Calculated properties

thermal ALD of Pt on Pt(111) from CpPtMe3, then CH3CH2OH, doses: 10 Pa for 2 s then 100 Pa for 10 s, with 5 s purges / a mean-field microkinetic model on optB88-vdW//rev-vdW-DF2 (worse than guessing on published processes) (remark: this model missed its lab check; the precursor already loosens a ligand as it lands; the model has no sink for the precursor's carbon, so any that stays limits growth; no growth of Pt, with solid C favoured; that may be false, as this functional puts deposition too far uphill) / net Pt gain per ALD cycle at a substrate temperature of 100 °C 0.00 atoms/nm² / net Pt gain per ALD cycle at a substrate temperature of 200 °C 0.00 atoms/nm² / net Pt gain per ALD cycle at a substrate temperature of 300 °C 0.00 atoms/nm² / net Pt gain per ALD cycle at a substrate temperature of 400 °C 0.00 atoms/nm²